{"formula": "monoclinic hafnium dioxide", "case": "boron on the hafnium site (B_Hf), charge +1, spin 1, about C1 symmetry, nucleus: Hf with 7 O at 2.03 to 2.25 Å, 6.3 Å from the atom with the most spin", "xc": "HSE06", "remark": "a lower, rearranged state exists; the isotropic part lacks core polarization", "smallest-magnitude principal value of the ¹⁷⁷Hf hyperfine tensor [MHz]": 13.0, "¹⁷⁷Hf principal hyperfine coupling constant (middle by magnitude) [MHz]": 13.2, "principal component of A(¹⁷⁷Hf) with the largest absolute value [MHz]": 20.5}
{"formula": "HfSiO4", "sg": "I41/amd", "case": "vacancy of O next to a vacancy of Si, charge -1, spin 1/2, about C1 symmetry, nucleus: Hf with 8 O at 1.99 to 2.41 Å, 2.13 Å from the atom with the most spin", "xc": "HSE06", "remark": "this charge is never the stable one; the isotropic part lacks core polarization", "smallest-magnitude principal value of the ¹⁷⁷Hf hyperfine tensor [MHz]": -0.90, "¹⁷⁷Hf principal hyperfine coupling constant (middle by magnitude) [MHz]": -1.72, "principal component of A(¹⁷⁷Hf) with the largest absolute value [MHz]": 3.21}